Calculated properties

* Sc3CuSe [#63]: r2SCAN shortest Sc–Se distance 2.61 angstrom, shortest Sc–Cu distance 2.66 angstrom
* Fe7Co [#12]: r2SCAN shortest Fe–Co distance 2.44 angstrom, minimum Fe–Fe interatomic distance 2.45 angstrom
* NaCuAl2Se4 [I-42m]: r2SCAN shortest Al–Se distance 2.42 angstrom, shortest Cu–Se distance 2.46 angstrom, shortest Na–Se distance 2.71 angstrom
* MnPt2Zn6 [#12]: r2SCAN minimum Zn–Zn interatomic distance 2.60 angstrom, shortest Pt–Zn distance 2.66 angstrom, shortest Mn–Pt distance 2.69 angstrom
* CoFeAlSe4 [#91]: r2SCAN shortest Co–Se distance 2.40 angstrom, shortest Fe–Se distance 2.42 angstrom, shortest Al–Se distance 2.54 angstrom
* La2Rh4ZnSb3 [#115]: r2SCAN shortest Rh–Sb distance 2.57 angstrom, shortest Rh–Zn distance 2.58 angstrom, shortest La–Sb distance 3.40 angstrom
* Na2SrNp2O7 [#139]: r2SCAN shortest Np–O distance 2.00 angstrom, shortest Na–O distance 2.31 angstrom, shortest Sr–O distance 2.84 angstrom
* Na2MoO2F4 [#14]: r2SCAN shortest Mo–O distance 1.70 angstrom, shortest Mo–F distance 1.92 angstrom, shortest Na–F distance 2.25 angstrom
* V4Mo3Rh [#47]: r2SCAN shortest V–Mo distance 2.59 angstrom, shortest V–Rh distance 2.64 angstrom
* LiHoS2 [R-3m]: r2SCAN shortest Ho–S distance 2.72 angstrom, shortest Li–S distance 2.73 angstrom
* La8GaSb5 [#82]: r2SCAN+rVV10 shortest La–Ga distance 3.11 angstrom, shortest La–Sb distance 3.21 angstrom
* C24H10Br2F8N4 [#2]: r2SCAN+rVV10 shortest C–H distance 1.08 angstrom, minimum N–N interatomic distance 1.27 angstrom, shortest C–F distance 1.33 angstrom, shortest C–N distance 1.33 angstrom, minimum C–C interatomic distance 1.35 angstrom, shortest C–Br distance 1.89 angstrom
* RbNb2PSe10 [Pc]: r2SCAN+rVV10 shortest P–Se distance 2.15 angstrom, minimum Se–Se interatomic distance 2.30 angstrom, shortest Nb–Se distance 2.61 angstrom, shortest Rb–Se distance 3.52 angstrom
* Ca6CuIn5 [#65]: r2SCAN shortest Ca–Cu distance 3.18 angstrom, shortest Ca–In distance 3.22 angstrom
* Cd[B(OH)4]2·2H2O [#13]: r2SCAN+rVV10 shortest H–O distance 0.97 angstrom, shortest B–O distance 1.46 angstrom, shortest Cd–O distance 2.28 angstrom
* Ni2AuAl [#123]: r2SCAN shortest Ni–Al distance 2.60 angstrom, shortest Ni–Au distance 2.60 angstrom
* K4ScNp3O12 [#229]: r2SCAN shortest Np–O distance 2.03 angstrom, shortest Sc–O distance 2.17 angstrom, shortest K–O distance 2.97 angstrom
* Sr4Pd3Pt [#25]: r2SCAN minimum Pd–Pd interatomic distance 2.76 angstrom, shortest Pd–Pt distance 2.78 angstrom, shortest Sr–Pt distance 3.16 angstrom, shortest Sr–Pd distance 3.17 angstrom
* Ca4Au5Ge3 [#8]: r2SCAN shortest Au–Ge distance 2.57 angstrom, minimum Au–Au interatomic distance 2.76 angstrom, shortest Ca–Au distance 3.02 angstrom
* NaClO4·H2O [#15]: r2SCAN shortest H–O distance 0.97 angstrom, shortest Cl–O distance 1.44 angstrom, shortest Na–O distance 2.35 angstrom
* Cu15Ta3Nb2S20 [#111]: r2SCAN shortest Nb–S distance 2.31 angstrom, shortest Ta–S distance 2.31 angstrom, shortest Cu–S distance 2.35 angstrom
* Sc4CoNi2 [#166]: r2SCAN shortest Sc–Ni distance 2.65 angstrom, shortest Sc–Co distance 2.70 angstrom
* PmGdO2I2 [#99]: r2SCAN+rVV10 shortest Gd–O distance 2.28 angstrom, shortest Pm–O distance 2.32 angstrom, shortest Gd–I distance 3.39 angstrom, shortest Pm–I distance 3.40 angstrom
* Ba2BiAs2 [#65]: r2SCAN+rVV10 minimum As–As interatomic distance 2.64 angstrom, shortest Bi–As distance 3.07 angstrom, shortest Ba–As distance 3.31 angstrom
* CeNiNpS4 [#11]: r2SCAN shortest Ni–S distance 2.16 angstrom, shortest Np–S distance 2.77 angstrom, shortest Ce–S distance 2.80 angstrom
* Sr3Rh7Sn2 [#166]: r2SCAN shortest Rh–Sn distance 2.64 angstrom, minimum Rh–Rh interatomic distance 2.66 angstrom, shortest Sr–Rh distance 3.19 angstrom, shortest Sr–Sn distance 3.29 angstrom
* CsK2FeH6 [#139]: r2SCAN shortest Fe–H distance 1.60 angstrom, shortest K–H distance 2.64 angstrom, shortest Cs–H distance 3.00 angstrom
* Yb4Os7Ge6 [#229]: r2SCAN shortest Os–Ge distance 2.56 angstrom, shortest Yb–Os distance 2.92 angstrom
* TaCoGe [Pnma]: r2SCAN shortest Co–Ge distance 2.33 angstrom, shortest Ta–Ge distance 2.64 angstrom
* Sr5NbN5 [#57]: r2SCAN shortest Nb–N distance 1.94 angstrom, shortest Sr–N distance 2.51 angstrom
* RbNaTl2Br8 [#82]: r2SCAN+rVV10 shortest Tl–Br distance 2.60 angstrom, shortest Na–Br distance 3.12 angstrom, shortest Rb–Br distance 3.32 angstrom
* Sc6Ru5Si [Cmmm]: r2SCAN shortest Sc–Ru distance 2.73 angstrom, shortest Sc–Si distance 2.81 angstrom